First-principles data

- C vacancy with added H near the interface of nitrided SiO2 on the polar faces of 4H-SiC, 3.8 Å into the 4H-SiC from interface 1, the Si face, (0001), of 4H-SiC against nitrided SiO2: r²SCAN (remark: one site in one model; one charge is only metastable; the passivant doesn't stay bonded at the defect; the defect moves or rebonds away from this site; the same calculation in HSE06 missed its lab check) (-1/-2) charge transition level above the VBM of 4H-SiC 2.82 eV